DFT results

crystal & symmetry & case & theory & result \\
\hline
Rh$_{4}$Mo$_{3}$ & #71 & - & r²SCAN & elongation of the Wulff polyhedron 1.03; equilibrium crystal shape (ECS) flatness 1.05; weighted surface energy of the Wulff shape 2.61 J m⁻²; E$_{form}$ (5 nm NP) 0.125 eV per atom; Wadell sphericity of the Wulff polyhedron 0.94 \\
ilmenite-type MnMgO$_{3}$ & - & - & HSE & static k value 12.5 \\
spinel zinc chromite & - & (100)-oriented surface & RPBE & adsorption energy of atomic hydrogen at the GGA-RPBE level -0.43 eV; adsorption energy of atomic chlorine at the GGA-RPBE level -1.50 eV; DFT-RPBE ΔΔE_ads(H − Cl) 1.07 eV \\
Mn$_{2}$Y$_{2}$O$_{7}$ & #227 & - & r2SCAN+U & formation enthalpy -2.91 eV per atom \\
Nb$_{4}$Ti$_{3}$Ba$_{8}$O$_{24}$ & #164 & - & r²SCAN & shear modulus of elasticity 69 GPa; Young's modulus E 176 GPa \\
tetragonal BiAl2As & I-42d & - & r2SCAN with spin-orbit coupling & overall single-axis fraction of the VBM spin texture (r2SCAN) 50 %; r2SCAN spin splitting at the conduction band minimum 0.000 meV; CBM k-linear spin-splitting strength (r2SCAN+SOC) 0.01 eV Å; Rashba contribution to the spin texture at the conduction band edge (r2SCAN) 0.00 %; valley splitting at the valence band maximum (r2SCAN) 0.000 meV \\
In$_{2}$ZnSc & #123 & - & r2SCAN+rVV10 & elongation of the Wulff polyhedron 1.08; equilibrium crystal shape (ECS) flatness 1; proportion of the equilibrium particle surface occupied by the dominant facet type 41 %; weighted surface energy of the Wulff shape 1.27 J m⁻²; E$_{form}$ (5 nm NP) -0.208 eV per atom; Wadell sphericity of the Wulff polyhedron 0.97 \\
Al$_{3}$RuSc$_{2}$ & #194 & - & r²SCAN & incompressibility 119 GPa \\